Calculated properties

Formula, Case, Theory, Remark, Result
"fluorinated monoclinic ZrO2(-111), with 18.0 F per nm²", "reaction Zr* + 4 F* + 3 Zn(C2H5)2(g) → Zr vacancy + ZrF(C2H5)3(g) + 3 ZnF(C2H5)(g) at a top Zr atom (originally bonded to 6 F; already out on the surface, 6.4 Å from its lattice site), in a rebuilt form of the surface, 1.33 nm² cell", RPBE//r²SCAN+rVV10, "r2SCAN+rVV10 missed its lab check on which materials etch; the last uptake includes an O atom's return to its site; the surface has many rebuilt forms, and lower ones may exist; the surface is metastable, as it has a lower form", ΔE_overall per atom removed 4.73 eV
gaseous SbCl2(NiPr2), name: dichloro(diisopropylamido)antimony, ωB97M-V without VV10//ωB97X-D3(BJ), not checked against measurements, mean electronic polarisability at zero frequency 22.3 Å^3